TbNi9In2 (P4/mbm): theory against experiment

Lattice constant c
- lab: 4.821 Å (YNi9In2 type)
- calculated, DFT-PBE: 4.836 Å

Lattice constant a
- lab: 8.212 Å (YNi9In2 type)
- calculated, DFT-PBE: 8.222 Å